DFT results

We ran DFT (PBEsol) on La₂PtGa (100) (P2₁/m) (11.4 Å film) and found that its surface energy is 0.9 J/m2.
When HfPo (101̄0) (P6₃/mmc) (12.8 Å film) is calculated with HSE06 hybrid DFT (remark: doubtful: it includes the strain energy of another functional's geometry), the surface energy is 0.0 J/m2.
We ran HSE12 on MgSc₂Hf (101̄0) (R3̄m) (3.7 Å film) (remark: doubtful: it includes the strain energy of another functional's geometry) and found that its surface energy is 1.3 J/m2.
We ran PET-OMAD-S (machine-learned potential) on TiTa₂W₂Mo₄ (100) (C2/m) (12.8 Å film) and found that its surface energy is 3.3 J/m2.
When the (10-11) surface of HfV6Ge6 (P6/mmm) (7.8 Å film) is calculated with PET-MAD-S 1.6 (machine-learned potential), the surface energy is 2.0 J/m2.
When the (110) surface of CrCo4 (I4/m) (11.6 Å film) is calculated with SevenNet-0 (machine-learned potential), the surface energy is 2.3 J/m2.
We ran PET-MAD-S 1.6 (machine-learned potential) on Fr₂TeS₂ (110) (Cmc2₁) (19.2 Å film) and found that its surface energy is 0.2 J/m2.
When Mn₄AuC₂As (112̄0) (P6̄m2) (4.4 Å film) is calculated with HSE06 hybrid DFT (remark: doubtful: it includes the strain energy of another functional's geometry), the surface energy is 1.2 J/m2.